DFT results

| formula | case | theory | minimum Zr–O_carboxyl bond distance [angstrom] | longest Zr–O(carboxyl) bond length [angstrom] | length of the shortest Zr–OH bond [angstrom] | maximum Zr–OH bond distance [angstrom] | distance between zirconium and the coordinated water oxygen [angstrom] |
|---|---|---|---|---|---|---|---|
| water-solvated [Zr(C5H8NO4)(OH)3(H2O)] complex | distorted octahedral, singlet, ligand bound by 2 carboxyl O, protonated at amine N; ligand, in any protonation state: L-glutamate | B3LYP-D4/C-PCM with no outer waters | 2.170 | 2.200 | 1.993 | 2.052 | 2.333 |